Simulation summary

According to r²SCAN, Ag₃GaAl₃ (space group P6₃/m) has a bulk resistivity times mean free path along the axis where the product is largest of 15.1 ×10⁻¹⁶ Ω m².
According to r²SCAN, CaRhAl (space group Pnma) has a bulk resistivity times mean free path along the axis where the product is largest of 17.2 ×10⁻¹⁶ Ω m².
At the r²SCAN level, YFe₆Ga₆ (space group Immm) shows a bulk resistivity times mean free path along the axis where the product is largest of 27.0 ×10⁻¹⁶ Ω m² and a spin polarization of the current of 65 %.
According to r²SCAN, Ba₂Mg₅Ga₃ (space group Ibam) has a bulk resistivity times mean free path along the axis where the product is largest of 39.9 ×10⁻¹⁶ Ω m².
According to r²SCAN, Ti₂Pd₃ (space group C2/m) has a bulk resistivity times mean free path along the axis where the product is largest of 19.2 ×10⁻¹⁶ Ω m² and a spin polarization of the current of -10 %.
At the r²SCAN level, La₂Ni₁₅Ag₂ (space group R-3m) shows a bulk resistivity times mean free path along the axis where the product is largest of 16.9 ×10⁻¹⁶ Ω m² and a spin polarization of the current of 48 %.
At the r²SCAN level, YZrGa₃ (space group Cmcm) shows a bulk resistivity times mean free path along the axis where the product is largest of 64.1 ×10⁻¹⁶ Ω m².
At the r²SCAN level, CaLa2Pd4As4 (space group Pmmm) shows a bulk resistivity times mean free path along the axis where the product is largest of 76.0 ×10⁻¹⁶ Ω m².
According to r²SCAN, La₃Au₄Al₇ (space group C2/m) has a bulk resistivity times mean free path along the axis where the product is largest of 38.5 ×10⁻¹⁶ Ω m².
According to r²SCAN, Ti₅CoSn₃ (space group P6₃/mcm) has a bulk resistivity times mean free path along the axis where the product is largest of 32.5 ×10⁻¹⁶ Ω m² and a spin polarization of the current of 1 %.
According to r²SCAN, Sr2RuRhGe2 (space group P-4m2) has a bulk resistivity times mean free path along the axis where the product is largest of 22.9 ×10⁻¹⁶ Ω m².
According to r²SCAN, Sc₄BiSbSe₂ (space group P2/m) has a bulk resistivity times mean free path along the axis where the product is largest of 23.2 ×10⁻¹⁶ Ω m².